DFT results

cubic LaNi4Bi12 (Im-3), (110) facet, nonmagnetic calculation / r2SCAN+rVV10 / work function Φ: 4.18 eV
tetragonal Ta4Nb2W3 (I4/mmm), (001) facet / DFT (r2SCAN) / work function Φ: 3.79 eV
L10 TiRh, (110) facet / DFT (r2SCAN) / work function Φ: 4.26 eV
cubic Ir2NbAl (Fm-3m), (111) facet / DFT (r2SCAN) / work function Φ: 4.94 eV
PdGe2 (Pnnm), (110) surface / DFT (r2SCAN) / work function Φ: 4.44 eV
D0a NbNi3, (100) facet, nonmagnetic calculation / DFT (r2SCAN) / work function Φ: 4.78 eV
monoclinic ordered Hf1.5Zr0.5N (C2/m), (100) facet / DFT (r2SCAN) / work function Φ: 4.64 eV
monoclinic La2Ir2Ga (C2/c), (001) facet / DFT (r2SCAN) / work function Φ: 2.71 eV
triclinic LiSr3Pd (P-1), (100) facet / DFT (r2SCAN) / work function Φ: 2.50 eV
rock-salt GaTe (Fm-3m), (110) surface / r2SCAN+rVV10 / work function Φ: 4.65 eV
orthorhombic YNiSi2 (Cmcm), (001) facet, nonmagnetic calculation / DFT (r2SCAN) / work function Φ: 4.12 eV
rhombohedral MgB (R-3m), (0001) facet / r2SCAN+rVV10 / work function Φ: 4.28 eV
rhombohedral Zr8C5 (R-3m), (0001) facet / DFT (r2SCAN) / work function Φ: 4.56 eV
trigonal FeCo3Al2 (P-3m1), (10-13) facet / DFT (r2SCAN) / work function Φ: 4.58 eV
half-Heusler NbRhSn, (110) facet / r2SCAN+rVV10 / work function Φ: 4.38 eV
tetragonal pentatungsten trisilicide (W5Si3) (I4/mcm), (211) facet / DFT (LDA) / work function Φ: 4.81 eV
orthorhombic AgSn2Te3 (Immm), (112) facet / r2SCAN+rVV10 / work function Φ: 4.74 eV
orthorhombic Sr2InN (Cmcm), (150) facet / DFT (r2SCAN) / work function Φ: 2.71 eV
monoclinic Bi3AsTe2 (C2/c), (001) facet / r2SCAN+rVV10 / work function Φ: 4.09 eV
tetragonal TiVN (P4/nmm), (110) facet / DFT (r2SCAN) / work function Φ: 4.03 eV
orthorhombic VMnB3 (Cmcm), (131) facet / DFT (r2SCAN) / work function Φ: 4.71 eV
tetragonal Nb4FeP (I422), (112) facet / DFT (r2SCAN) / work function Φ: 3.90 eV
hexagonal Zr5BBi3 (P63/mcm), (21-30) facet / DFT (r2SCAN) / work function Φ: 4.03 eV
orthorhombic IrCdIn (Pmmm), (110) facet / DFT (r2SCAN) / work function Φ: 3.88 eV